Calculated properties

We ran HISS+SOC on a neutral vacancy on the Co sublattice ($\mathrm{V_{Co}}$) in tetragonal AlCoGa$_4$ (I4/mcm, tetragonal) (24-atom simulation cell) and found that its DOS near E$_F$ (about ±0.4 eV) is 0.277 states/eV per atom.
We ran PBEsol+D3(BJ) on a Cd substitutional on Al ($\mathrm{Cd_{Al}}$) (4-fold site) in monoclinic AlInMgO$_4$ (Cm, monoclinic) (substituted fraction x = 1/4) (remark: doubtful: it includes the strain energy of another functional's geometry) and found that its substitution energy is 5.70 eV.
We ran HSE06 on monoclinic Au$_5$Hf (C2/m, monoclinic) and found that its DOS near E$_F$ (about ±0.2 eV) is 0.358 states/eV per atom.
When an In substitutional on Se ($\mathrm{In_{Se}}$) in monoclinic CaO$_3$Se (P2$_1$/c, monoclinic) (substituted fraction x = 1/8) is calculated with HSE06, the calculated widest gap in the density of states around E$_F$ is 2.753 eV, the calculated energy gap between occupied and unoccupied states is 2.341 eV, the net spin magnetization integrated over the cell is 1 Bohr magnetons and the largest local spin magnetic moment μ$_{spin}$ is 0.403 Bohr magnetons.
When the orthorhombic Rh$_5$W (010) surface (Amm2, orthorhombic) (4.1 Å thick) is calculated with HSE06, the calculated E$_g$ is 0.00 eV.
We ran r2SCAN+SOC on a Sc substitutional on Ti ($\mathrm{Sc_{Ti}}$) in tetragonal Si$_2$TiZr$_2$ (P4/mbm, tetragonal) (substituted fraction x = 1/6) and found that its DOS near E$_F$ (about ±0.4 eV) is 0.802 states/eV per atom.
We ran r²SCAN on Ag substituting for Rh in NbRh (P4/mmm) (1 in 16) and found that its lattice constant a is 2.851 Å, its c lattice constant is 3.872 Å, its ⟨d$_{NN}$⟩ (dopant site, 12-fold coordination) is 2.864 Å and its volumetric strain based on volume per atom is 0.659 %.
When the tetragonal Pt$_7$Si$_2$Zr (100) surface (I4/mmm, tetragonal) (4.0 Å thick) is calculated with PBEsol, the DOS near E$_F$ (about ±0.2 eV) is 0.631 states/eV per atom.
We ran HISS+SOC on the (110) surface of CaYPt2 (P4/mmm) (4.9 Å film) and found that its work function Φ is 2.94 eV.
We ran r2SCAN+SOC on Ga substituting for Sn in Ca4SnP (P4/mmm) (1 in 4) and found that its DOS near E$_F$ (about ±0.4 eV) is 0.345 states/eV per atom.
We ran mBEEF on the tetragonal Ag$_5$Mg$_4$Zr (110) surface (P4/mmm, tetragonal) (4.5 Å thick) (remark: doubtful: it includes the strain energy of another functional's geometry) and found that its specific surface energy is 0.99 J/m².
When monoclinic As$_4$Ba$_2$In$_2$Sr (C2/m, monoclinic) is calculated with r²SCAN, the V/N is 30.4 Å³ per atom.
When the orthorhombic Al$_8$CuRu$_3$ (010) surface (Immm, orthorhombic) (8.3 Å thick) is calculated with PBEsol (remark: doubtful), the work function Φ is 3.31 eV.
When a neutral vacancy on the C sublattice ($\mathrm{v_{C}}$) (site 7 of 8) in monoclinic C$_8$HfTa$_3$V$_4$ (Pm, monoclinic) (32-site supercell, all Δμ = 0 relative to the elemental phases) is calculated with HSE06 (remark: doubtful: it includes the strain energy of another functional's geometry), the formation energy E$_f$ is 0.07 eV.
When a Cl substitutional on F ($\mathrm{Cl_{F}}$) in tetragonal AgCaF$_4$ (I4/mcm, tetragonal) (substituted fraction x = 1/16) is calculated with r²SCAN, the lattice constant a is 5.599 Å, the c lattice constant is 11.02 Å, the ⟨d$_{NN}$⟩ (dopant site, 3-fold coordination) is 2.568 Å and the volumetric strain based on volume per atom is 4.609 %.
We ran r²SCAN on IrRhPt4Al8 (P2/m) and found that its DOS near E$_F$ (about ±0.4 eV) is 0.143 states/eV per atom and its energy relative to the composition-weighted average of RhPt$_2$Al$_4$ and IrPt$_2$Al$_4$ in their R-3m forms is 0.395 meV per atom.